Computed values

- hydroxyl-terminated MgO(111) with 13.1 bridging OH groups per square nanometer, Mg atom (bonded to 3 O of the surface) of the adsorbed product of the step O-H* + O-Mg(C5H5)* → (O)2Mg* + CpH (earlier: MgCp2 binds at O-H and loses Cp as CpH), coverage 1.09 per nm²: HSE06 ΔSCF on r2SCAN+rVV10 geometries (remark: not checked against measurements; the product may have lower forms) core-level Mg 2p3/2 binding-energy shift (relative to Mg bonded to 10 C in gaseous MgCp2) -3.29 eV
- SiO2(101) (α-cristobalite, single SiOH: 4.9 nm⁻²), N atom (in C7H10HfN; bonded to 2 C and Hf; accepting an H bond from O) of the adsorbed product of the step O-Hf(C5H5)(NMe2)2* → O-Hf(C5H5)(NMeCH2)* + HNMe2 (earlier: HfCp(NMe2)3 binds at O-H and loses NMe2 as HNMe2), coverage 0.61 per nm²: PBEsol ΔSCF on r2SCAN+rVV10 geometries (remark: its lab check passed, but had no case like this; the product may have lower forms) N 1s core ionization energy (relative to the vacuum level of the surface with no adsorbate, calibrated using one experimental peak) 402.95 eV
- bixbyite In2O3 (Ia-3), interstitial H next to interstitial O, charge +1, C1 symmetry: RPBE at r2SCAN's lattice shortest H–O bond length at the defect (80-site supercell, single k-point) 1.038 Å, H···O separation between the defect's hydrogen atom and the nearest acceptor it points towards in the 80-site cell with a single k-point 1.441 Å, oxygen–hydrogen bond length (2nd smallest at the defect) from a single-k-point calculation on a 80-site supercell 1.441 Å
- rutile TiO2 with 2 Al_Ti and 1 V_O per 16-f.u. cell, lowest arrangement found, (110) film at -2% biaxial strain, space group Fmm2: r2SCAN+rVV10 (remark: not checked against measurements; the rutile cell can't hold a distortion that may lower it; for one orientation of the dopants) O-projected weight of the valence band edge 0.98, Ti contribution to the conduction band minimum 0.93, O contribution to the conduction band minimum 0.07
- zinc-blende SiC, Sc_C, charge +1, Sc relaxed off the site, like an interstitial beside a vacancy, no free-carrier scattering, 1e20 defects/cm³: PBEsol (partly with r2SCAN force constants) + T-matrix and Boltzmann transport (remark: the same calculation in r2SCAN missed its lab check on dopants that give free carriers; from a small supercell, whose images affect the defect strongly) avg. phonon-defect scattering rate (ΔM only, f = 2 THz) 0.11 ns⁻¹, avg. phonon-defect scattering rate (ΔM only, f = 3 THz) 0.68 ns⁻¹, avg. phonon-defect scattering rate (ΔM only, f = 4 THz) 2.8 ns⁻¹, avg. phonon-defect scattering rate (ΔM only, f = 6 THz) 32 ns⁻¹, avg. phonon-defect scattering rate (ΔM only, f = 8 THz) 77 ns⁻¹, avg. phonon-defect scattering rate (ΔM only, f = 12 THz) 34 ns⁻¹
- amorphous In-Ga-O with In:Ga = 2:1, O atom (bonded to 3 In and 1 Ga; 3.28 Å from the defect) at interstitial H (charge -1; as a hydroxyl; nearest metals Ga at 2.4 Å, In at 2.5 Å, Ga at 2.6 Å, In at 2.6 Å and In at 2.7 Å): r²SCAN (remark: not checked against measurements; a learned potential made the glass; metals trap two of the electrons, and in HSE06 such forms are almost never as stable as charge +1; without the cell's charged background, about 0.2 eV higher per unit of positive charge; with the core hole its sign may differ) initial-state O 1s core-level binding energy shift relative to the O average in the defect-free film 0.34 eV, O 1s binding energy shift without final-state effects, relative to the same atom in the absence of the defect 0.14 eV
- the transition state of the gas-phase ligand exchange Rh(Me-amd)(CO)2 + BH3 → RhH(CO)2 + BH2N(C(CH3)(NCH3))(CH3), singlet path, step 2 of 2; Me-amd: N,N'-dimethylacetamidinate: ωB97X-D3(BJ) d(B–N) for the bond formed by the reaction 1.42 Å, MBO of the B–N bond that forms in the reaction 1.25
- ZrSiO4 (I41/amd), vacancy of Si, charge -1, spin 1/2, about C1 symmetry, nucleus: Si with 4 O at 1.62 to 1.63 Å, 2.94 Å from the atom with the most spin: r2SCAN on HSE06 geometries (remark: the state is in doubt) spin density integrated over the atom's Voronoi cell 0.000 electrons
- corundum (Al2O3), V_Al, charge +2, spin 3/2, about C1 symmetry, nucleus: O with 4 Al at 1.86 to 1.98 Å, 2.3 Å from the atom with the most spin: HSE06 (remark: a lower, rearranged state exists; the state is in doubt) smallest-magnitude principal value of the ¹⁷O hyperfine tensor -1.95 MHz, oxygen-17 hyperfine interaction tensor eigenvalue with the middle absolute value -2.03 MHz, ¹⁷O principal hyperfine coupling constant (largest in magnitude) -23.7 MHz, core correction A1c to the ¹⁷O Fermi-contact hyperfine coupling 5.91 MHz
- decomposition of adsorbed SiF2CH3 to adsorbed CH3 and adsorbed SiF2 on Co/Si-terminated CoSi(100): optB88-vdW//rev-vdW-DF2 (remark: not checked against measurements) reaction energy at infinite separation of the adsorbed species 0.39 eV
- subsurface C (interstitial) at stepped Ir(211), 1.4 C atoms/nm², most stable site up to 2.15 Å deep: rev-vdW-DF2 maximum host-atom displacement 0.94 Å, energy cost of distorting the host lattice 1.83 eV
- bare TiN(100), full inhibitor layer of acetic acid (bound by AcOH → C2H3O2* + ½ H2), 1.78 nm² cell, 5.6 molecules per nm²: RPBE//r2SCAN+rVV10 (remark: r2SCAN+rVV10 missed its lab check on layers' densities and losses) reaction energy per molecule, averaged over the layer -1.32 eV, reaction energy of putting back the most weakly held molecule -1.20 eV
- c-CCH(O)CHCHCH/Rh(211): r2SCAN+rVV10//rev-vdW-DF2 (remark: the same calculation in rev-vdW-DF2 missed its lab check; the slab's lower magnetic state isn't used) formation energy referenced to gas-phase H2O, CH4 and H2 5.49 eV
- gas-phase reaction SiMe3(NC4H8) + NH3 → SiMe3(NH2) + pyrrolidine, NC4H8: pyrrolidino: transition-state theory on ωB97M(2)//PBE0-D3(BJ) (remark: not checked against measurements; the barrier from the reactants' complex may be much higher) log10(k′/s⁻¹), with k′ the pseudo-first-order rate constant at 100 Pa co-reactant and 200 °C -13.4, log10(k′/s⁻¹), with k′ the pseudo-first-order rate constant at 100 Pa co-reactant and 300 °C -10.7, log10(k′/s⁻¹), with k′ the pseudo-first-order rate constant at 100 Pa co-reactant and 400 °C -8.8
- bare AlN(10-10), band of the umbrella of CH3 bonded to N (mixed with the antisymmetric deformation of CH3 bonded to N; antisymmetric deformation of CH3 bonded to Si; the higher in wavenumber of 2 such; one mode per cell) at the reacting site after the step SiMe3(NMe2) → SiMe3* + NMe2*, 0.9 nm² cell: PBEsol (remark: not checked against measurements; the product may have lower forms) IR intensity per cell from the dynamic dipole normal to the surface 1.5 km/mol
- (111)-oriented copper with 1.5 × 10¹⁴ fluorine atoms/cm² added to its bare surface, recoil ejection of F from the surface, kick along the outward normal to the F atom, which has 3 F-Cu bonds to the surface and is outermost, 0.66 nm² cell at 0 K, one trajectory after a recoil of 4.365 eV: r2SCAN molecular dynamics (remark: may be off, as the trajectory didn't conserve energy well; the fragment may still share charge with the slab where its flight was stopped) restoring force on the fluorine atom at t = 8.25 fs 2.03 eV/Å, restoring force on the fluorine atom at t = 17.72 fs 2.00 eV/Å, restoring force on the fluorine atom at t = 27.1 fs 1.42 eV/Å, restoring force on the fluorine atom at t = 40.57 fs 0.60 eV/Å